Simulation summary

- amorphous Ni51Ta49: r²SCAN (remark: a learned potential made the glass) harmonic heat capacity (500 K) 0.206 J/(g K), harmonic heat capacity (600 K) 0.207 J/(g K)
- a-Ta0.67Ge0.24Ba0.09Ox: r2SCAN+rVV10 (remark: a learned potential made the glass) density 6.71 g/cm³